Simulation summary

Within r2SCAN+rVV10, the reaction C4H4N* + H2O → pyrrole + OH* at a full inhibitor layer of pyrrole (bound by pyrrole + OH* → C4H4N* + H2O; 3.3 per nm²) on amorphous HfO2 with 6.7 OH per nm² (1.19 nm² cell) (remark: one patch of a glass that a learned potential made) is found to have a length of the new O-Hf bond in the product of 2.00 Å.